Rb₃NaMn₂Cl₈ (P3̄m1) / r2SCAN+U+rVV10 / hole mass (in the ab plane) 2.7 m_e
Na₂Ca₂IrO₆ (C2/m) / r2SCAN / hole mass (along b) 11 m_e / hole mass (at 3° from a) 15 m_e / hole mass (at 3° from the normal to the ab plane) 48 m_e